{"formula": "Ta_2/m-HfO₂(1̄11) (clean surface)", "case": "unreacted on the surface", "xc": "HSE06+D3(BJ)//r²SCAN+rVV10", "remark": "the same calculation in r2SCAN+rVV10 missed its lab check; rests on an intact structure that is metastable against reacting with the surface; the heaped form may be barely stable, or a saddle", "energy of the heaped or upright form less the flat-lying form [eV]": 2.77}
{"formula": "alpha-Al₂O₃", "sg": "No. 167", "case": "Cu incorporated on the Al sublattice (Cu_Al)", "xc": "r²SCAN with HSE06 band edges", "remark": "less sure for a partly filled d or f shell; the host's gap may be too narrow; this method missed its lab check", "(+/0) defect level above the top of the valence band [eV]": 1.04, "(+/0) defect level below the bottom of the conduction band [eV]": 7.07, "(0/-) defect level above the top of the valence band [eV]": 3.21, "(0/-) defect level below the bottom of the conduction band [eV]": 4.90, "(-/2-) defect level above the top of the valence band [eV]": 5.16, "(-/2-) defect level below the bottom of the conduction band [eV]": 2.95}